compound, space group, system, method, 329 nm refractive index (RI) of the film, thin-film extinction coefficient (k) at λ = 329 nm
rhombohedral Ni5O8, "R-3m, rhombohedral", "gap: HSE06, wavelength: 329, period: 90, width: 27, height: 135", "r2SCAN+U with the gap of HSE06, with independent particles", 3.35, 1.97